Computed values

- the gas-phase dissociation Sb(NMe2)⁻ → Sb⁻ + NMe2: ωB97M-V//ωB97X-D3(BJ) (remark: not checked against measurements) E$_{diss}$ at 0 K 1.87 eV
- gas-phase dissociation InMe3(OMe2)⁺ → InMe2(OMe2)⁺ + CH3: ωB97M-V//ωB97X-D3(BJ) (remark: not checked against measurements) E$_{diss}$ at 0 K 0.40 eV
- the gas-phase dissociation TeH(NCO)⁻ → Te(NCO)⁻ + H: ωB97M-V//ωB97X-D3(BJ) (remark: not checked against measurements) E$_{diss}$ at 0 K 1.72 eV
- gas-phase Cl-loss channel [TiCl$_2$Br$_2$]⁺ → [TiClBr$_2$]⁺ + Cl: ωB97M-V//ωB97X-D3(BJ) (remark: not checked against measurements) E$_{diss}$ at 0 K 2.18 eV
- the gas-phase dissociation SnOBr2⁻ → SnBr2 + O⁻: ωB97M-V//ωB97X-D3(BJ) (remark: not checked against measurements) E$_{diss}$ at 0 K 3.88 eV
- the gas-phase dissociation Hacac⁺ → CH3C(OH)CHCO⁺ + CH3, parent molecule: acetylacetone (enol): ωB97M-V//ωB97X-D3(BJ) (remark: not checked against measurements) E$_{diss}$ at 0 K 1.29 eV
- removal of one neutral chlorine atom from gaseous SOCl⁻ to leave SO⁻: ωB97M-V//ωB97X-D3(BJ) (remark: not checked against measurements; a ground state's spin is unsure) E$_{diss}$ at 0 K 3.06 eV
- the gas-phase dissociation GeF2(NH2)⁻ → GeF(NH2) + F⁻: ωB97M-V//ωB97X-D3(BJ) (remark: not checked against measurements) E$_{diss}$ at 0 K 2.57 eV
- gas-phase dissociation TeHMe⁺ → TeMe⁺ + H: ωB97M-V//ωB97X-D3(BJ) (remark: not checked against measurements) E$_{diss}$ at 0 K 2.69 eV
- breakup of the free V(NH$_2$)$_3$⁻ ion into separated V(NH$_2$)$_2$ and NH$_2$⁻ fragments: ωB97M-V//ωB97X-D3(BJ) (remark: not checked against measurements) E$_{diss}$ at 0 K 3.24 eV
- gas-phase O-loss channel [ReO$_2$Cl$_3$]⁺ → [ReOCl$_3$]⁺ + O: ωB97M-V//ωB97X-D3(BJ) (remark: not checked against measurements) E$_{diss}$ at 0 K 2.79 eV
- gas-phase release of a singly charged iodine cation from FeI(CO)$_2$⁺ to form Fe(CO)$_2$: ωB97M-V//ωB97X-D3(BJ) (remark: not checked against measurements; the double hybrid and the other functionals disagree; includes a large, rough spin-orbit shift) E$_{diss}$ at 0 K 5.62 eV
- gas-phase dissociation BCl3(NMe3)⁻ (in loosely held pieces) → BCl3⁻ + NMe3: ωB97M-V//ωB97X-D3(BJ) (remark: not checked against measurements; the ion is at best metastable; a dipole-bound anion wouldn't show in this basis) E$_{diss}$ at 0 K 0.22 eV
- gas-phase dissociation ZrCl3(OtBu)⁻ → ZrCl3 + OtBu⁻: ωB97M-V//ωB97X-D3(BJ) (remark: not checked against measurements) E$_{diss}$ at 0 K 4.37 eV
- gas-phase fragmentation pathway [WO]⁻ → [O]⁻ + W: ωB97M-V//ωB97X-D3(BJ) (remark: not checked against measurements; includes a large, rough spin-orbit shift; a ground state's spin is unsure) E$_{diss}$ at 0 K 6.83 eV
- the gas-phase dissociation InF3(py)⁺ (in loosely held pieces) → InF3⁺ + pyridine, py: pyridine: ωB97M-V//ωB97X-D3(BJ) (remark: not checked against measurements) E$_{diss}$ at 0 K 4.11 eV
- Ir(N$_2$)⁻(g) → Ir⁻(g) + N$_2$(g): ωB97M-V//ωB97X-D3(BJ) (remark: not checked against measurements; unsure, as CCSD(T) disagrees; includes a large, rough spin-orbit shift; a ground state's spin is unsure) E$_{diss}$ at 0 K 0.17 eV
- gas-phase dissociation Si(OMe)(OEt)⁺ → Si(OEt) + OCH3⁺ (rearranged): ωB97M-V//ωB97X-D3(BJ) (remark: not checked against measurements) E$_{diss}$ at 0 K 3.48 eV
- gas-phase dissociation SnCl2(NMe3)⁺ → SnCl2⁺ + NMe3: ωB97M-V//ωB97X-D3(BJ) (remark: not checked against measurements) E$_{diss}$ at 0 K 2.76 eV
- removal of one neutral fluorine atom from gaseous ClO$_3$F⁻ to leave ClO$_3$⁻: ωB97M-V//ωB97X-D3(BJ) (remark: not checked against measurements) E$_{diss}$ at 0 K 1.29 eV
- gas-phase dissociation AgCl(PMe3)⁺ → AgCl⁺ + PMe3: ωB97M-V//ωB97X-D3(BJ) (remark: not checked against measurements) E$_{diss}$ at 0 K 2.95 eV
- the gas-phase dissociation Et2O⁺ → CH3CHOCH2CH3 + H⁺, parent molecule: diethyl ether: ωB97M-V//ωB97X-D3(BJ) (remark: not checked against measurements) E$_{diss}$ at 0 K 8.09 eV
- the gas-phase dissociation Se(CF3)2⁻ → Se(CF3) + CF3⁻: ωB97M-V//ωB97X-D3(BJ) (remark: not checked against measurements) E$_{diss}$ at 0 K 1.65 eV
- gas-phase dissociation GaMe2(SH)⁻ → GaMe(SH) + CH3⁻: ωB97M-V//ωB97X-D3(BJ) (remark: not checked against measurements) E$_{diss}$ at 0 K 3.31 eV